Computed values

Within SCAN, Sn₂LaPbGeP₃S₁₂ (P1) is found to have a density ρ of 3.93 g/cm^3. Within DFT (r2SCAN), BeH₂ (beryllium hydride) (P4₂/mnm) is found to have a density ρ of 1.09 g/cm^3, an energy relative to competing phases of 155 meV per atom and a cohesive energy per atom of 2.76 eV per atom. As measured, BeH2 (amorphous) has a density of 0.65 g/cm³ (298 K). Within r2SCAN+U, CrBe₁₅O₁₆ (P4̄m2) is found to have a density ρ of 3.24 g/cm^3 and an energy relative to competing phases of 22 meV per atom. Within DFT (r2SCAN), Al₂Pt₅O₄ (P3̄m1) is found to have a density ρ of 13.82 g/cm^3, an energy relative to competing phases of 27 meV per atom and a D(EF) of 0.30 per eV per atom. Within DFT (r2SCAN), Pt₃Co (Cmmm) is found to have a density ρ of 18.38 g/cm^3, an energy relative to competing phases of 25 meV per atom, a cohesive energy per atom of 5.55 eV per atom and a D(EF) of 0.66 per eV per atom. CuTaSi (P4/nmm) was studied in DFT (r2SCAN), where its density ρ equals 10.96 g/cm^3, its energy relative to competing phases equals -8 meV per atom, its cohesive energy per atom equals 5.95 eV per atom and its D(EF) equals 0.15 per eV per atom. Within optB86b-vdW, CuTeBr (P4₁22) is found to have a density ρ of 5.57 g/cm^3 and an energy relative to competing phases of 14 meV per atom. CuTiO₃ (copper titanate) (Ibca) was studied in r2SCAN+U, where its density ρ equals 5.03 g/cm^3 and its energy relative to competing phases equals 61 meV per atom.